DFT results

formula & symmetry & case & functional & remark & DOS within ~0.2 eV of E$_{F}$ [states/eV per atom] \\
\hline
hexagonal TiS & P6$_{3}$/mmc & (11$\bar{2}$0) facet, 14.4 Å film & r2SCAN & - & 0.719 \\
rhombohedral Sc$_{2}$MgSe & R$\bar{3}$m & (11$\bar{2}$0) facet, 3.6 Å film & PBEsol & - & 1.431 \\
tetragonal Sn$_{2}$Ta & I4/mcm & (101) facet, 6.5 Å film & MS-PBEl & doubtful: the cells may differ in a second way, such as a distortion that only some of them made, so their differences needn't come from the stated change & 0.678 \\
hexagonal Ga$_{3}$Co$_{2}$Ti$_{3}$ & P$\bar{6}$2m & (10$\bar{1}$0) facet, 22.8 Å film & LDA & - & 0.673 \\